DFT results

r2SCAN meta-GGA run on Mn2FeNi2 [I4/mmm, No. 139] finished: spin polarisation of the current, negative for the minority spin = 0.0 %, lowest plasma frequency of any direction = 3.58 eV, highest plasma frequency of any direction = 4.55 eV, resistivity times mean free path = 10.9 10⁻¹⁶ Ω m², resistivity times mean free path, along the best axis = 9.5 10⁻¹⁶ Ω m², resistivity times mean free path, along the worst axis = 15.9 10⁻¹⁶ Ω m²